Computed values

Compound; Case; Functional; Remark; Quadrupole coupling C_Q of ¹⁷O [MHz]
glassy InGaZnO₄; "O atom (bonded to 1 In and 2 Zn; 3.60 Å from the defect) at interstitial H (charge +1; as a hydroxyl; nearest metals Zn at 2.4 Å, In at 2.7 Å, In at 2.9 Å, Zn at 2.9 Å and In at 2.9 Å)"; HSE06 on r2SCAN geometries; "such values missed their lab check; a learned potential made the glass; includes a lasting rearrangement of the glass"; 5.48